{"compound": "Ti2TaMo2", "space_group": "R-3m", "method": "EAM (force field)", "lowest zone-center optical phonon frequency (negative if imaginary) [1/cm]": 128.8}
{"compound": "Rh2PdZn3", "space_group": "P4/mmm", "system": "(110) surface, 8.4 Å film", "method": "SOGGA", "remark": "doubtful: it includes the strain energy of another functional's geometry", "surface energy [J m-2]": 1.99}
{"compound": "Al₂BeN₄Si", "space_group": "I-42m", "system": "Ga-for-Al substitution (Ga_Al), 1 in 16", "method": "DFT (LDA)", "remark": "doubtful: it includes the strain energy of another functional's geometry", "ΔE_sub [eV]": 1.86}
{"compound": "Ag2CdBr4", "space_group": "Fmm2", "method": "DFT (PBEsol)", "V/N [Å³ per atom]": 30.6}